Compound	Space group	System	Functional	Remark	Result
amorphous SiO2 with 4.1 OH/nm²	-	H2 adsorbed on a full inhibitor layer of (diethylamino)trimethylsilane (bound by SiMe3(NEt2) + H* → SiC3H9* + C4H11N; 2.8 per nm²), A = 1.45 nm² per cell	ωB97M-V//r2SCAN+rVV10	r2SCAN+rVV10 missed its lab check on layers' densities and losses; one patch of a glass that a learned potential made; the slab has a lower form	E_ads of the molecule (negative = bound) -0.04 eV
Cu (copper)	Fm-3m	molybdenum impurity atom on the (111) facet, non-reconstructed (557) slab, (100)-type close-packed steps, terraces 12.4 Å across, Mo_ad in a terrace fcc site, line density 1/(7.6 Å) parallel to the step	GGA-PBEsol	-	height h above the ideal (unrelaxed) terrace 1.94 Å; closest Mo-Cu contact 2.50 Å
β-Si3N4(0001) surface with 6.0 NH2 groups and 6.0 NH groups per nm²	-	etch step (*N)2(*NH)Zr(NH2) + HCl(g) → (*N)2(*NH)ZrCl + NH3(g) (HCl replacing NH2; Zr in place of the reacting Si atom; the site also has a dative bond to *NH), simulation cell of 1.50 nm²	HSE06-D3(BJ)//r2SCAN+rVV10	-	calculated band gap of the thin slab before the reaction step, including surface states 4.14 eV; highest occupied orbital energy of the initial slab on the absolute vacuum scale -4.87 eV; vacuum-aligned LUMO level of the starting slab -0.73 eV; calculated E_g (thin slab with surface states, after the step, any gaseous product desorbed) 4.44 eV; slab HOMO energy vs. vacuum after reaction, with any gas-phase product removed -5.38 eV; lowest unoccupied energy level of the slab relative to vacuum after the reaction step and removal of any gaseous product -0.94 eV
bare Pt(111)	-	full inhibitor layer of 3-hexyne (bound by hexyne → C6H9* + ½ H2), 1.67 nm² cell, 3.0 molecules per nm²	r2SCAN+rVV10	-	mean C-Pt bond length to the surface 2.10 Å; average Bader partial charge of the largest surface-bound fragment of a molecule -0.19 e; inhibitor-induced change in the dipole moment of the cell, relative to the uninhibited surface, positive if its positive end points away from the surface 2.10 e Å
Ir(111) + 1.0 Br nm⁻² (terrace)	-	etch step *IrBr + *Br → IrBr2(g) (the Ir is an adatom, and takes Br from the terrace), surface area of 1.02 nm² per cell	r2SCAN+rVV10	not checked against measurements	reaction energy to the adsorbed products, before desorption 0.23 eV
gas-phase reaction BiMe2 → BiMe + Me	-	-	ωB97M-V//PBE0-D3(BJ)	not checked against measurements	bond-breaking enthalpy at 298 K 168.5 kJ/mol; G(products) − G(reactants) at 298 K and 1 bar 129 kJ/mol; G(products) − G(reactants) at 500 K and 1 bar 100 kJ/mol; G(products) − G(reactants) at 700 K and 1 bar 72 kJ/mol
bare W(110) vs. AlN(0001), surface Al atoms ¾ NH2-capped and ¼ NH3-capped	-	initial uptake of tetrakis(dimethylamido)hafnium after the inhibitor bis(dimethylamino)dimethylsilane (100 Pa; a layer with a one-molecule gap in each cell wherever it stays), precursor supplied at 10 Pa	transition-state theory on optB88-vdW//r2SCAN+rVV10 (no better than guessing on published processes)	r2SCAN+rVV10 missed its lab check on sticking probabilities; first steps on ideal surfaces, not a film's selectivity; this approach missed its lab check on selectivity; uptake on W(110) may be too high	base-10 logarithm of the uptake rate on W(110) relative to AlN at 150 °C 7.1; base-10 logarithm of the uptake rate on W(110) relative to AlN at 250 °C 7.3; base-10 logarithm of the uptake rate on W(110) relative to AlN at 350 °C 7.4
In-Ga-Zn oxide (amorphous, 4:2:3 metal atomic ratio)	-	O atom (bonded to 2 In and 1 Ga; 3.68 Å from the defect) at an O vacancy holding one H (charge -1; as H on metal; the missing O was bonded to 1 In, 1 Ga and 2 Zn; nearest metals Ga at 1.7 Å, Zn at 2.1 Å, In at 2.5 Å, Zn at 2.9 Å and Zn at 3.5 Å)	r²SCAN	such values missed their lab check; a learned potential made the glass; it may ionize in a larger cell; metals trap two of the electrons, and in HSE06 such forms are almost never as stable as charge +1	¹⁷O quadrupole coupling constant (C_Q) -4.14 MHz; asymmetry parameter η of the electric field gradient tensor 0.88
B3-type GaN with cation-site occupancies of 16.7% Sr and 16.7% Zr	-	stress-free, Ga32Sr8Zr8N48 SQS supercell, one configuration	HSE06 on r2SCAN+rVV10 geometries	this method missed its lab check	calculated E_gap (counting any defect levels) 2.4 eV
aqueous-phase peracetic acid oxidation of the Si-Ge bond in a Si(GeH3)3-GeH3 cluster representing SiGe	-	oxidation in a single elementary step, 1 molar etchant, 3 more waters included explicitly	ωB97M-V/C-PCM//B3LYP-D4	this method missed its lab check; the change with temperature is unreliable; ωB97M-V's barriers for Ge and SiGe are far above those from measured etch rates	log10 of the Eyring rate constant per bond (s⁻¹) at 80 °C and 1 M etchant -9.2
Ru (ruthenium)	P63/mmc	(30-31) facet, non-reconstructed, misoriented from (10-10), terraces capped by a narrowly spaced plane pair, energetically preferred edge termination at the PBEsol level, its lowest-coordination site being Ru with 8 nearest neighbors	r2SCAN+rVV10 on rescaled PBEsol geometries	not checked against measurements	surface energy σ 3.6 J/m2
Ti(cyclo[CCHCHCHCH])(N(CH3)2)3 adsorbed on Si-terminated C49-TiSi2(021) (axes a < c < b)	-	-	RPBE//rev-vdW-DF2	the same calculation in rev-vdW-DF2 missed its lab check	E_f (vs. Ti(s), CH4(g), NH3(g), H2(g)) 12.79 eV
Zn/V co-doped rocksalt AlN with 4.17% Zn and 2.08% V on the cation sites	-	stress-free, Al45Zn2VN48 SQS supercell, one configuration	HSE06 on r2SCAN+rVV10 geometries	this method missed its lab check	calculated E_gap (counting any defect levels) 1.4 eV
Ir adatom on a free-standing 1H-MoS2 monolayer with a V_S2 column vacancy (top and bottom S of the same column missing)	-	adatom at its adsorption site, supercell with 79 sheet atoms	HSE06+rVV10 on r2SCAN+rVV10 geometries	-	energy of the highest occupied state referenced to the atom-side vacuum level -5.98 eV; absolute LUMO level on the vacuum scale, atom side -4.52 eV
gas-phase dissociation Ta(NtBu)(NEt2)2⁺ (rearranged) → Ta(NEt2)2 + NtBu⁺ (rearranged)	-	-	ωB97M-V//ωB97X-D3(BJ)	not checked against measurements	ΔE of dissociation at 0 K 6.21 eV
gas-phase dissociative electron attachment e⁻ + AlMeI2 → AlMeI + I⁻	-	-	CCSD(T)//ωB97X-D3(BJ)	not checked against measurements	thermochemical threshold E_th(0 K) 0.58 eV